Simulation summary

PBEsol (partly with r²SCAN force constants) + T-matrix run on zinc-blende aluminium arsenide, Zn in an interstitial position (Znᵢ), net charge +2 e (remark: not checked against measurements; the defect's scattering is probably a little low; a charged defect's resonance can depend on the cell's size) finished: lowest resonance frequency of phonon scattering from scattering phase shifts, sharp and broad resonances alike = 4.2 THz
DD-PBE0 run on O vacancy in amorphous In-Ga-Sn-Zn oxide (In:Ga:Sn:Zn = 2:1:1:2) (remark: a learned potential made the glass; not checked against measurements) finished: standard deviation across sites of the minimum activation energy for a single vacancy jump, in the +2 charge state = 0.33 eV
HSE06 on r²SCAN geometries run on a-In–Ga–Zn–O with cation ratio In:Ga:Zn = 2:1:2, Ga atom (bonded to 4 O; 3.62 Å from the defect) at an O vacancy with one H 2.2 Å away (charge -1; as H on metal; the missing O was bonded to 2 In and 1 Zn; the metals nearest to the vacant site are Zn at 1.7 Å, In at 2.0 Å, In at 2.4 Å, Zn at 2.9 Å and Ga at 3.5 Å) (remark: such values missed their lab check; a learned potential made the glass; metals trap two of the electrons, and in HSE06 such forms are almost never as stable as charge +1) finished: nuclear quadrupole coupling constant C_Q of ⁷¹Ga = -18.9 MHz
binary-encounter-Bethe (BEB) theory on Hartree-Fock orbitals with an ωB97M-V threshold run on gaseous TaCl4(hfac), name: tetrachloro(hexafluoroacetylacetonato)tantalum (remark: not checked against measurements) finished: rate coefficient for ionization by electron impact (Maxwell–Boltzmann distribution, k_BT_e = 2 eV) = 2.5e-16 m³/s, rate coefficient for ionization by electron impact (Maxwell–Boltzmann distribution, k_BT_e = 3 eV) = 2.7e-15 m³/s, rate coefficient for ionization by electron impact (Maxwell–Boltzmann distribution, k_BT_e = 5 eV) = 2.3e-14 m³/s, rate coefficient for ionization by electron impact (Maxwell–Boltzmann distribution, k_BT_e = 10 eV) = 1.5e-13 m³/s
DFT (r2SCAN) run on Zn solute at the Σ7(321)[1̄11] STGB of fcc Rh, solute coverage of one atom per 0.81 nm² (remark: not checked against measurements; the host has moments that may be an artifact) finished: free surface segregation energy E_seg (bulk Rh substitutional reference, most stable site on either fracture surface, exothermic negative) = -0.91 eV
r²SCAN with semicore states run on a-In–Ga–Zn–O with cation ratio In:Ga:Zn = 4:1:1, O atom (bonded to 3 In at 2.07 to 2.13 Å), undefected host, quenched structure no. 6 (remark: such values missed their lab check; a learned potential made the glass) finished: ¹⁷O C_Q = 4.93 MHz
transition-state theory with Eckart tunneling on PW6B95-D3(BJ)//ωB97X-D3(BJ) run on the gas-phase protolysis IrF6 + H2O2 → Ir(OOH)F5 + HF (remark: the same calculation in ωB97M-V missed its lab check on rates; needs a change of spin, so may be far slower; overstated, as the saddle lies below the reactants; strong spin-orbit coupling is left out) finished: common logarithm of the quartet-path rate coefficient (cm³ molec⁻¹ s⁻¹) in the high-pressure limit (HPL) at 100 °C = -13.3, common logarithm of the quartet-path rate coefficient (cm³ molec⁻¹ s⁻¹) in the high-pressure limit (HPL) at 200 °C = -13.0, common logarithm of the quartet-path rate coefficient (cm³ molec⁻¹ s⁻¹) in the high-pressure limit (HPL) at 300 °C = -12.8, common logarithm of the quartet-path rate coefficient (cm³ molec⁻¹ s⁻¹) in the high-pressure limit (HPL) at 400 °C = -12.7
DFT (PBEsol) run on cubic scandium sesquioxide in Ia3̄, no. 206, Hf at the Sc position paired with a vacancy on the Sc sublattice (Hf(Sc)–V(Sc)), at the energy minimum of the migration path (remark: not checked against measurements) finished: lowest eigenvalue of the elastic dipole tensor in charge state -2, with the Fermi level at the VBM (positive for lattice expansion) = 6.2 eV, intermediate principal value of the elastic dipole tensor (positive = expansive) for charge state -2, Fermi level at the VBM = 6.7 eV, maximum eigenvalue of the elastic dipole tensor P_ij for q = -2 and E_F = E_VBM (positive = expansive) = 13.9 eV
r²SCAN+rVV10 run on otherwise clean GaAs(111)A-2×2, reaction AsH3(g) + Cl* → AsH2* + HCl(g) (exchange with a surface group; the molecule's H atom bonds to the surface group's Cl atom, and the rest of the molecule stays on the surface) at a surface Ga atom, H on an adjacent As, 1.66 nm² surface cell finished: Bader charge of the reacting Ga atom at the transition state = 0.84 e, Bader charge of the reacting Cl atom at the transition state = -0.48 e, Bader charge of the reacting As atom at the transition state = 0.18 e, Bader charge of the reacting H atom at the transition state = 0.26 e
transition-state theory on ωB97M-V//r²SCAN+rVV10 with a CCSD(T) cluster correction run on β-Si3N4(0001) with 6.0 F and 6.0 NH per nm², ligand transfer F* + AlCl(CH3)2 → Cl* + AlF(CH3)2, which hands Cl to a top Si atom (originally bonded to 3 N and 1 F), 1.50 nm² cell (remark: r2SCAN+rVV10 missed its lab check on barriers; a higher saddle may lie on the way) finished: log10 of the rate per empty site in s⁻¹ for gas-phase reactant at 1 Torr crossing the barrier at 150 °C = -10.3, log10 of the rate per empty site in s⁻¹ for gas-phase reactant at 1 Torr crossing the barrier at 250 °C = -8.4, log10 of the rate per empty site in s⁻¹ for gas-phase reactant at 1 Torr crossing the barrier at 350 °C = -7.1, log10 of the first-order rate constant in s⁻¹ for reaction of the adsorbed reactant at 150 °C = -7.8, log10 of the first-order rate constant in s⁻¹ for reaction of the adsorbed reactant at 250 °C = -4.1, log10 of the first-order rate constant in s⁻¹ for reaction of the adsorbed reactant at 350 °C = -1.5
hybrid DFT (HSE06) run on θ-aluminum(III) oxide in C2/m, no. 12, N at the O position paired with a vacancy on the Al sublattice (N(O)–V(Al)), charge 0, spin 1, on the Al site with 4 O at a mean 1.77 Å and the O site with 3 Al at a mean 1.83 Å, about Cs symmetry (remark: such values missed their lab check; not corrected for spin contamination) finished: spin-spin contribution to the zero-field splitting D = 41761 MHz, magnitude of the transverse zero-field splitting from dipolar spin-spin coupling alone = 262 MHz
DFT (r2SCAN) run on missing Ge atom close to the HfO₂/Ge(001) heterointerface, 3.2 Å into the Ge from interface 1, upper (001) face of Ge against HfO₂, site bonded to 4 Ge, E_F at the Ge VBM, vs. Ge (remark: one site in one model; includes a wider rearrangement of the stack; not converged with the cell's size; not checked against measurements) finished: formation energy, charge state -1 = 1.29 eV, formation energy, charge state -2 = 2.10 eV